Calculated properties

hydroxylated β-Ga2O3(010), with 5.8 terminal OH and 5.8 bridging OH per nm², reaction OH* + aniline → NHPh* + H2O (surface group's replacement), 1.37 nm² cell by r2SCAN+rVV10 -> d(H–O) at the TS (bond formed) 1.13 Å, d(Ga–N) at the TS (bond formed) 2.04 Å, TS bond length of the N–H bond that is cleaved 1.41 Å, TS bond length of the Ga–O bond that is cleaved 2.20 Å, lower bound on the imaginary vibrational wavenumber of the transition state 625 1/cm
low-density a-InGaZnO$_4$ (ρ = 5.24 g/cm³), H atom (of a hydroxyl; nearest O at 0.977 and 2.07 Å; its O has In at 2.07 Å (which has 6 O), In at 2.11 Å (6 O)) at an O vacancy holding two H (charge +2; as one H on metal and a hydroxyl; the missing O was bonded to 2 Ga and 2 Zn; nearest metals Ga at 1.8 Å, Ga at 1.9 Å, Zn at 2.6 Å, Zn at 3.4 Å and Zn at 3.6 Å) by DFT (r2SCAN) (remark: such values missed their lab check, which had only other elements; a learned potential made the glass; includes a lasting rearrangement of the glass) -> C_Q(²H) 0.258 MHz, EFG asymmetry parameter η 0.08
reaction MoHCp(CO)2* → MoHCp(CO)* + CO* on Mo(110) by r2SCAN+rVV10//rev-vdW-DF2 (remark: this method puts whole depositions too far uphill) -> surface reaction energy ΔE, each adsorbate in its own cell 0.26 eV
germanium, (As$_\text{Ge}$ + C$_\text{Ge}$) complex, at the measured lattice, charge -1, atom: As with 3 Ge at 2.46 to 2.47 Å and 1 C at 3.04 Å, part of the defect by PBEsol ΔSCF on r2SCAN geometries (remark: such values missed their lab check; one k-point can split like atoms by about 0.3 eV; less sure, as charge may have moved towards the hole) -> As 3d core-level shift with respect to As_Ge in the +1 charge state -1.12 eV
C$_2$H$_5$ adsorbed on Al/Sc-terminated Al$_3$Sc(111), 1.16 nm² of surface per periodic cell by optB88-vdW//rev-vdW-DF2 (remark: not checked against measurements; at best metastable in rev-vdW-DF2; a forced packing, past saturation) -> mean formation energy per adsorbate at 12.1 per nm², against CH$_4$(g) and H$_2$(g) 2.86 eV
α-quartz silica, (C$_\text{Si}$ + V$_\text{Si}$) complex, charge 0, C1 symmetry, atom: the defect's C, with 4 O as neighbours by DFT (r2SCAN) (remark: may depend on the cell's size and k-points) -> on-site force constant along the stiffest axis (all other atoms fixed) 45.9 eV/Å², on-site force constant along the intermediate principal axis (all other atoms fixed) 41.5 eV/Å², on-site IFC (softest axis, other atoms fixed) 32.9 eV/Å²
non-crystalline In–Ga–Zn oxide with [In]:[Ga]:[Zn] = 2:3:1, Zn atom (bonded to 4 O at 1.96 to 1.99 Å), pristine, quenched model 2 by LAK on r2SCAN geometries (remark: such values missed their lab check; a learned potential made the glass) -> ⁶⁷Zn quadrupole coupling constant (C_Q) -19.7 MHz
Si vacancy near the interface of SiO2 on the polar faces of 4H-SiC (model 4), interface 2: SiO$_2$ on C-face 4H-SiC(000$\bar{1}$), depth in SiC: 3.8 Å, nearest neighbors of site: 4 C by HISS (remark: one site in one model; a metastable level in HSE06; the defect moves or rebonds away from this site; the same calculation in HSE06 missed its lab check) -> thermodynamic transition level ε(+1/-1) relative to the 4H-SiC valence band maximum 2.13 eV
electron-induced dipolar dissociation of gaseous CF$_3$OH into F⁻ and CF$_2$OH⁺, parent molecule: trifluoromethanol by ωB97M-V//ωB97X-D3(BJ) (remark: not checked against measurements) -> thermochemical threshold at 0 K 9.85 eV
polar o-phase (Pca21) ZrO$_2$ (111) film with 5 layers of metal ions and vacuum on both sides, polar axis ∥ c, uncapped, with in-plane lattice relaxation, areas quoted as cut by one-shot HSE06 on r2SCAN+rVV10 orbitals and geometries (remark: this method missed its lab check; the k-mesh can miss a band edge) -> depth of the bulk valence band maximum below the vacuum level of the positive polar face 7.40 eV, depth of the bulk valence band maximum below the vacuum level of the negative polar face 8.96 eV
oxidative attack of HO$_2$⁻ on the Ge–H bond of the germanium model cluster GeH(GeH$_3$)$_2$-H in water, 1 further explicit water, etchant at 1 mol/L, one-step oxidation by ωB97M-V/SMD//B3LYP-D4 (remark: this method missed its lab check; probably too high, as this functional overestimates saddles with a long O-O bond; with so few waters the separated reactants lie too high, so the etchant seems too reactive; ωB97M-V's barriers for Ge and SiGe are far above those from measured etch rates) -> overall free-energy barrier ΔG‡ (25 °C, largest climb from the reactants or any earlier minimum) 128.7 kJ/mol, log10 of the Eyring rate constant per bond (s⁻¹) at 25 °C and 1 M etchant -9.8, log10 of the dilute-limit bimolecular TST rate constant per bond in M⁻¹ s⁻¹ at 25 °C -9.8
lithium aluminide in No. 227, random distribution of lithium vacancies, Li-site fraction 12%, overall site fraction 6.2/100 by DFT-PBEsol -> d$_{min}$(Li–Li) 2.70 Å, d$_{min}$(Li–Al) 2.63 Å, d$_{min}$(Al–Al) 2.63 Å
non-crystalline In–Ga–Zn oxide with [In]:[Ga]:[Zn] = 4:1:1, O atom (bonded to 4 In at 2.07 to 2.32 Å), pristine, quenched model 3 by r2SCAN with semicore states (remark: such values missed their lab check; a learned potential made the glass) -> ¹⁷O quadrupole coupling C_Q (eQV_zz/h) -2.67 MHz
gaseous Ir(NMe2)2⁺, triplet, cation of: bis(dimethylamido)iridium by ωB97X-D3(BJ) (remark: a ground state's spin is unsure) -> zero-point energy 4.498 eV
AlCl3 adsorbed on fluorinated wurtzite ZnO(0001), with 5.6 bridging F per nm², coverage 0.92 per nm², intact by ωB97M-V//r2SCAN+rVV10 (remark: not checked against measurements; partly dissociated, with a bond stretched by over 18%; the slab has an unscreened polarization field; at best metastable, as a reacted form is lower in r2SCAN+rVV10; a bond of the surface opens) -> adsorption energy E$_{ads}$, with ½ E(Al$_2$Cl$_6$) as the adsorbate reference -2.93 eV
gaseous CBr⁻, triplet, anion of: bromomethylidyne radical by ωB97X-D3(BJ) -> Hirshfeld partial charge on carbon -0.59 e, Hirshfeld partial charge on bromine -0.41 e, integrated spin density on the C atom (Hirshfeld partitioning) 1.79, integrated spin density on the Br atom (Hirshfeld partitioning) 0.21